## ZrCoAs (P4/nmm)
DFT (PBEsol) results
mean atomic volume: 17.3 Å^3/atom

## CoAu2In2 (P3m1)
OFR2 results
average DOS within approximately ±0.2 eV of the Fermi level: 0.600 states/eV per atom
spin polarization P close to the Fermi level: -37.27 %
largest on-site spin moment: 1.268 μ_B

## Mn4CoPtNi4 (P4/m), +1% biaxial strain in the (001) plane
HSE06 hybrid DFT results
remark: not the ground state
calculated bandgap energy: 0.00 eV

## AgZn2GaS4 (Ama2)
PBEsol+D3(BJ) results
remark: doubtful: it includes the strain energy of another functional's geometry
enthalpy of formation: -0.66 eV/atom

## Ga4Al3N7 (R3m)
HSEsol results
calculated minimum direct band gap: 3.509 eV
harmonic mean of the directional hole effective masses: 0.721 mₑ

## Pd5Sn (Pmmn)
HSE06 hybrid DFT results
enthalpy of formation: -0.50 eV/atom

## CoNiCl6 (P-31m), +3% uniaxial strain along [0001]
r2SCAN+rVV10 results
remark: doubtful: the average over energy may be far from the value at the Fermi level itself, and can even change the other way
average DOS within approximately ±0.2 eV of the Fermi level: 0.479 states/eV per atom

## TlSeS (P21/c), at 6 GPa
rev-vdW-DF2 results
a: 4.982 angstrom
unit cell dimension b: 8.224 angstrom
c: 7.000 angstrom
density ρ: 7.522 g/cm^3
mean nearest-neighbour (NN) spacing: 2.506 angstrom
smallest first-neighbour distance of sulfur: 2.533 angstrom